Computed values

Within HSE06+D3(BJ), C26H10N4Se4 (space group P-1) (remark: doubtful) is found to have a CBM effective mass of 1.52 mₑ. Within HISS, CAsF5N2OSe2 (space group P21/c) (on the lattice of CAsF5N2OS2) is found to have a CBM effective mass of 4.27 mₑ. rhombohedral C₃H₁₂GaN (space group No. 160) was studied in r2SCAN+D3(BJ) (remark: doubtful), where its CBM effective mass equals 2.00 mₑ. wurtz-stannite AgCd₂GaS₄ (-1.5% (001) biaxial strain) was studied in TASK, where its CBM effective mass equals 0.22 mₑ. n-decane (C₁₀H₂₂) (under 1.5 GPa) was studied in non-SCC DFTB+LJ (tight binding) (remark: doubtful), where its CBM effective mass equals 7.81 mₑ. Within vdW-DF, monoclinic CsK₂Ag₃C₆ (space group No. 12) (remark: doubtful) is found to have a CBM effective mass of 0.56 mₑ. Within HSE06, Na4MgSi2Se6 (space group C2) (-3% uniaxial strain along [100], other dimensions held) is found to have a CBM effective mass of 0.70 mₑ. Within EV93, triclinic C₈H₆N₂O₂S₄ (space group No. 2) (remark: doubtful) is found to have a CBM effective mass of 1.11 mₑ. tetragonal NaCaIrH₆ (space group No. 129) (+1.6% biaxial strain parallel to (001), zero out-of-plane strain) was studied in LDA, where its CBM effective mass equals 0.53 mₑ. Within optB88-vdW, double perovskite LiLa₂NbO₆ is found to have a CBM effective mass of 2.02 mₑ. triclinic Mo₂O₂ICl₇ (space group No. 1) (+0.75% (100) biaxial strain) was studied in rev-vdW-DF2, where its CBM effective mass equals 1.32 mₑ. Within HSE06+D3(BJ), triclinic C₈H₂₂N₂O₂₀ (space group No. 2) (under 4.5 GPa) (remark: doubtful) is found to have a CBM effective mass of 5.75 mₑ. chalcopyrite AgAlS2 (space group I-42d) (+1.5% shear strain between [110] and [001]) was studied in r²SCAN, where its CBM effective mass equals 0.24 mₑ. Within r2SCAN+D3(BJ), SbH4Br (space group P4/nmm) is found to have a CBM effective mass of 0.47 mₑ. Within r2SCAN+D3(BJ), rhombohedral CaSbS₃ (space group No. 148) is found to have a CBM effective mass of 0.83 mₑ. Within LDA, Mg3Hg2Se5 (space group I-4m2) (-0.75% biaxial strain in the (001) plane) is found to have a CBM effective mass of 0.09 mₑ. orthorhombic Zn₂SbPO₆ (space group No. 63) was studied in HSE06, where its CBM effective mass equals 0.82 mₑ. Within GGA-PBEsol, orthorhombic Cs₄Au₂AsSb (space group No. 38) is found to have a CBM effective mass of 0.44 mₑ. B2S2O9 (space group C2) (at 1.5 GPa) was studied in PBEsol+D3(BJ), where its CBM effective mass equals 0.85 mₑ. orthorhombic CN (space group No. 58) (under 4 GPa) was studied in GGA-PBEsol (remark: doubtful: the k-points may have missed a band edge, or a crossing of bands), where its CBM effective mass equals 0.98 mₑ. Within HSE06, monoclinic Na₂Li₂MgZnTe₄ (space group No. 8) (uniaxially strained by +1.2% along [010]) is found to have a CBM effective mass of 0.19 mₑ. Within GGA-PBEsol, Mg2ZnSe2Te (space group Cmc21) is found to have a CBM effective mass of 0.15 mₑ. Within LDA, cubic Ba₂AsTaO₆ (space group No. 225) (remark: doubtful) is found to have a CBM effective mass of 0.72 mₑ. C9Fe3O9Te2 (space group P-1) (at 1 GPa) was studied in rMS-RPBEl, where its CBM effective mass equals 4.18 mₑ.